Calculations on the band of the Hf-O stretch of OH bonded to Hf (mixed with the bend of OH bonded to Hf and Si; the 2nd highest in wavenumber of 3 such; one mode per cell) at the reacting site after the step O-Hf(C5H5)(OH)2* + H2O → O-Hf(OH)3* + CpH (earlier: HfCp(NMe2)3 binds at O-H and loses NMe2 as HNMe2, then H2O replaces the grafted group's NMe2 with OH, releasing HNMe2 (twice)) on α-cristobalite SiO2(101) slab bearing 4.9 single silanols (≡Si-OH) per square nanometer of surface (1.6 nm² cell) with rev-vdW-DF2 (remark: such values missed their lab check in r2SCAN+rVV10; the product may have lower forms; less sure, as it couples to atoms that were held) yield a harmonic vibrational frequency of 607 cm⁻¹.